{"compound": "Ge4SSe2Te", "space_group": "Pm", "system": "Pm order with 44% unlike pairs", "method": "PBE", "remark": "doubtful: it includes the strain energy of another functional's geometry", "ΔE relative to the Pm ordered structure (22% unlike pairs) [meV per atom]": 2.115}